DFT results

Crystal	Symmetry	System	Theory	Electron mobility μ<sub>e</sub> at room temperature along the second-highest-mobility axis (AMSET) [cm2/V·s]	Relative contribution of polar optical phonons to electron scattering in the pure crystal at room temperature [%]	Inverse electron lifetime due to polar phonons in the impurity-free crystal at room temperature [per ps]	Electron drift mobility μ computed using AMSET at a carrier density of 10¹⁹ cm⁻³ and 300 K [cm2/V·s]	Electrical conductivity σ calculated with AMSET for 10¹⁹ cm⁻³ electron doping at room temperature [S/cm]	Maximum n-type power factor along the best axis at room temperature (AMSET) [μW/(cm K²)]
PbF2	Fm-3m	temperature: 300, carriers: electrons, doping: 19	r2SCAN	7	97	284.1	16	25	21.8